With r2SCAN+D3(BJ), we obtain for P$_2$SSe$_3$Zr$_4$ (No. 6) ([100] axis strained uniaxially by -1.5%) an atomic volume of 21.7 Å^3/atom.
With DFT-r2SCAN, we obtain for Nb2VZn (P4/mmm) a basal-plane ρ$_e$-ph at 300 K of 38.04 μΩ·cm, a c-axis resistivity due to electron-phonon scattering at 300 K of 49.16 μΩ·cm, a λ of 0.892 and an electron mean free path at 300 K of 2.544 nm.
Calculations on Cd$_2$S$_2$Te$_3$Zn$_3$ (No. 160) (under 0.5 GPa) with DFT-HSE06 yield a lowest q = 0 optical phonon frequency ν$_{opt}$ (minus sign if imaginary) of 26.26 cm^-1.
Calculations on Cd$_2$Ir (No. 225) with vdW-DF-C09 (remark: without LO-TO splitting) yield a maximum zone-center phonon frequency (no LO-TO splitting) of 158 cm^-1.
Calculations on calcium molybdenum oxide (CaMoO$_4$) (No. 141) with DFT-PBEsol yield a bulk modulus B$_0$ of 78 GPa. Measurements on CaMoO4 (I41/a) find a bulk modulus of 83 GPa.
Calculations on ZnV2N4 (Fd-3m) with MACE-MPA-0 (machine-learned potential) yield an enthalpy of formation of -0.50 eV per atom.
Calculations on Mg6Te5S (Pm) with DFT-HSE06 yield a computed band gap of 2.85 eV.
With r2SCAN+D3(BJ), we obtain for zinc-blende ZnSe (F-43m) (+1.5% uniaxial strain along [110]) a strain energy per atom of 1.131 meV per atom and a longitudinal stress in uniaxial tension (+) or compression (−) of 1.232 GPa.
Calculations on LuVN2 (P63/mmc) (on the lattice of LuNbN2) with PET-MAD-S 1.6 (machine-learned potential) (remark: without LO-TO splitting) yield a maximum zone-center phonon frequency (no LO-TO splitting) of 657 cm^-1.
Calculations on ordered Ta$_{0.5}$Nb$_{0.5}$As$_2$ (No. 8) ([001] axis strained uniaxially by -1.5%) with DFT-r2SCAN yield an atomic volume of 18.0 Å^3/atom.
Calculations on AgCd2InS4 (I-42m) with WC yield a m$_h$* (harmonic average over directions) of 0.272 m_0.
With Stillinger-Weber (force field), we obtain for ordered Hg$_{0.2}$Zn$_{0.8}$S (No. 82) (+1.6% biaxial strain in (001), no Poisson relaxation) a strain energy per atom of 5.495 meV per atom and an avg. in-plane stress (+ = tension) of 2.537 GPa.